Q: What does HSE06 on r²SCAN geometries give for a Ga atom (bonded to 5 O; 3.12 Å from the defect) at an O vacancy holding two H (charge +2; as one H on metal and a hydroxyl; the missing O was bonded to 2 Ga and 1 Zn; nearest metals Ga at 2.0 Å, Zn at 2.1 Å, Ga at 2.5 Å, Ga at 3.1 Å and In at 3.4 Å) in amorphous InGaZnO4 (remark: such values missed their lab check; a learned potential made the glass)?
A: The ⁷¹Ga quadrupolar coupling constant C_Q is -13.2 MHz.